{"compound": "RbNbCl6", "space_group": "R-3m", "system": "Se substitutional on Cl (Se_Cl), 1 in 24", "method": "DFT (r2SCAN)", "theoretical widest gap near the Fermi level [eV]": 1.217, "theoretical gap between filled and empty levels [eV]": 1.217}